At the PET-OMat-S (machine-learned potential) level, Hg$_2$Mg$_3$STe$_4$ [#160] (remark: without LO-TO splitting) shows a top optical phonon of 271 cm-1.
According to hybrid DFT (HSE06), BaGe$_2$Ni [#63] (remark: without LO-TO splitting) has a top optical phonon of 225 cm-1.
According to PET-OMAD-S (machine-learned potential), AuC$_2$HgZr$_4$ [#187] (remark: without LO-TO splitting) has a top optical phonon of 563 cm-1.
At the DFT (PBEsol) level, Pt4Cd3Al [I4/mmm] (remark: without LO-TO splitting) shows a top optical phonon of 253 cm-1.
At the PET-OMat-S (machine-learned potential) level, PbMoF6 [I4/m] (remark: without LO-TO splitting) shows a top optical phonon of 577 cm-1.
According to DFT (PBEsol), N$_3$TaW$_2$ [#155] (remark: without LO-TO splitting) has a top optical phonon of 560 cm-1.
According to DFT (PBEsol), Cs$_3$NaNb$_4$O$_{12}$ [#229] (remark: without LO-TO splitting) has a top optical phonon of 754 cm-1.
At the PET-OMat-S (machine-learned potential) level, HfP$_2$Ti$_3$ [#107] (remark: without LO-TO splitting) shows a top optical phonon of 388 cm-1.
At the EAM (force field) level, Co$_4$MoPt [#216] (remark: without LO-TO splitting) shows a top optical phonon of 446 cm-1.
At the DFT (PBEsol) level, a 2D slab of CdSeSnTe (+2% biaxial strain in its plane) (remark: without LO-TO splitting) shows a top optical phonon of 175 cm-1.
According to MACE-MPA-0 (machine-learned potential), Te$_3$Ti [#123] (remark: without LO-TO splitting) has a top optical phonon of 140 cm-1.
At the SevenNet-l3i5+D3(BJ) (machine-learned potential) level, CsGaSe$_2$ [#15] (remark: without LO-TO splitting) shows a top optical phonon of 268 cm-1.
At the MEAM (force field) level, Fe$_3$Mn$_2$ [#139] (remark: without LO-TO splitting) shows a top optical phonon of 267 cm-1.
At the PET-MAD-S 1.6 (machine-learned potential) level, BeCu$_2$HfTe$_4$ [#82] (remark: without LO-TO splitting) shows a top optical phonon of 387 cm-1.
At the SevenNet-l3i5 (machine-learned potential) level, FeNiPt$_2$ [#10] (remark: without LO-TO splitting) shows a top optical phonon of 230 cm-1.
According to PET-OMat-S (machine-learned potential), Sc5Ga3N8 [P2/m] (remark: without LO-TO splitting) has a top optical phonon of 658 cm-1.
According to PET-OMat-S (machine-learned potential), Al$_3$Co$_2$Ru [#156] (remark: without LO-TO splitting) has a top optical phonon of 355 cm-1.
According to DFT (PBEsol), CuSnF6 [I4/m] (remark: without LO-TO splitting) has a top optical phonon of 590 cm-1.
According to MACE-MPA-0 (machine-learned potential), H$_6$Na$_2$NiPd [#164] (remark: without LO-TO splitting) has a top optical phonon of 1449 cm-1.
At the DFT (PBEsol) level, Ni5BiIn9 [P31m] (remark: without LO-TO splitting) shows a top optical phonon of 219 cm-1.
According to EAM (force field), CoNi$_4$Pd$_2$ [#44] (remark: without LO-TO splitting) has a top optical phonon of 278 cm-1.
At the PET-OMat-S (machine-learned potential) level, AlOs$_8$ [#139] (remark: without LO-TO splitting) shows a top optical phonon of 386 cm-1.
At the MACE-MPA-0 (machine-learned potential) level, MoTiV$_2$ [#225] (remark: without LO-TO splitting) shows a top optical phonon of 276 cm-1.
According to PET-OMat-S (machine-learned potential), Al4NP2Sb [Amm2] (remark: without LO-TO splitting) has a top optical phonon of 523 cm-1.